Calculated properties

We ran r2SCAN meta-GGA on a Ga atom (bonded to 4 O; 3.91 Å from the defect) at interstitial H (charge +1; as a hydroxyl; nearest metals Ga at 2.3 Å, Ga at 2.5 Å, Ga at 2.5 Å, Ga at 2.9 Å and Zn at 3.0 Å) in amorphous In-Ga-Zn oxide (In:Ga:Zn = 2:3:1) (remark: such values missed their lab check; a learned potential made the glass; includes a lasting rearrangement of the glass) and found that its NQCC C_Q for Ga-71 is -16.6 MHz and its asymmetry parameter of the nuclear quadrupole interaction is 0.39.

When a Ga atom (bonded to 4 O; 3.96 Å from the defect) at an O vacancy with one H 2.8 Å away (charge -1; as H on metal; the missing O was bonded to 3 Ga; the metals nearest to the vacant site are Ga at 1.5 Å, Ga at 1.6 Å, Ga at 2.3 Å, Ga at 2.9 Å and Ga at 3.1 Å) in non-crystalline Ga-Zn oxide of metal composition Ga:Zn = 5:1 is calculated with LAK on r²SCAN geometries (remark: such values missed their lab check; a learned potential made the glass; metals trap two of the electrons), the NQCC C_Q for Ga-71 is 8.2 MHz.